First-principles data

| formula | space group | functional | result |
|---|---|---|---|
| Mg4PdCu3 | P4/mmm | r2SCAN meta-GGA | mean Bader charge (Mg) 1.56 e; mean Bader charge (Pd) -2.01 e; mean Bader charge (Cu) -1.41 e |
| Cu2AgAl2 | P4/mbm | r2SCAN meta-GGA | mean Bader charge (Cu) -1.29 e; mean Bader charge (Ag) -0.24 e; mean Bader charge (Al) 1.42 e |
| BaMgPd2In4 | Amm2 | r2SCAN meta-GGA | mean Bader charge (Ba) 1.14 e; mean Bader charge (Mg) 1.44 e; mean Bader charge (Pd) -1.16 e; mean Bader charge (In) -0.07 e |
| InTi3S6 | P-3m1 | r2SCAN+rVV10 | mean Bader charge (In) 0.46 e; mean Bader charge (Ti) 1.83 e; mean Bader charge (S) -0.99 e |